chlorine substituting for oxygen in amorphous indium zinc oxide with In:Zn = 2:1 (site: O, original bonds: In 2.10/2.18/2.26/2.26 Å, Fermi level: CBM, reference states: ½Cl2 and ½O2) was studied in HSE06 (relaxed in HSE06) (remark: a learned potential made the glass; not checked against measurements; one site in one model; the ion has left its site, so it's more like an interstitial near a neutral vacancy), where its E_f (q = -1) equals 2.73 eV. Within optB88-vdW//rev-vdW-DF2, Al(CH3)3F on the (111) surface of molybdenum (remark: the same calculation in rev-vdW-DF2 missed its lab check; some starts fell apart, so it may be short-lived) is found to have a formation energy taking Al(s), CH4(g), HF(g) and H2(g) as the reference states of -1.75 eV.